## Ba8Pt5 (Amm2)
r2SCAN+SOC results
density of states within about 0.4 eV of the Fermi energy: 0.604 states/eV per atom

## Al4PAs3 (P3m1, #156), (11-20) face, 6.0-Å-thick slab
DFT-LDA results
remark: doubtful: it includes the strain energy of another functional's geometry
surface energy: 0.95 J/m²

## SnHgCu2SSe3 (Cm, #8), In_Sn center, 1 out of 4
DFT-LDA results
remark: doubtful: it includes the strain energy of another functional's geometry
substitutional energy: -0.39 eV

## Sc2VO5 (I-4)
HSE06 hybrid DFT results
remark: doubtful
calculated max. energy gap near E_F: 1.881 eV

## Ni4InSn6 (I-42m), (001) surface, 9.4 Å film
DFT (PBEsol) results
work function: 4.44 eV

## ZrTe3, neutral V_Zr center in a sheet, supercell of 32 atoms, under tellurium-rich conditions
r2SCAN meta-GGA results
E_form: 1.49 eV

## InIrMg2O6 (R3, #146)
DFT (PBEsol) results
remark: not the ground state
highest spin magnetic moment among all atomic sites: 0.925 μ_B

## OsScGe (P-62m, #189), (10-10) face, 12.0-Å-thick slab
r2SCAN meta-GGA results
surface energy: 2.25 J/m²